Simulation summary

| crystal | symmetry | system | method | remark | top zone-centre optical mode [cm^-1] |
|---|---|---|---|---|---|
| CoAs2 | P2_1/c | - | PBEsol | without LO-TO splitting | 332 |
| BaMgB2O5 | C2 | +0.5% equibiaxial strain in (100) | SevenNet-0+D3(BJ) (machine-learned potential) | without LO-TO splitting | 1317 |
| NiCu3Ag2 | P-3m1 | - | EAM (force field) | without LO-TO splitting | 260 |
| Mg2TiAl | P4/mmm | - | MACE-MPA-0 (machine-learned potential) | without LO-TO splitting | 301 |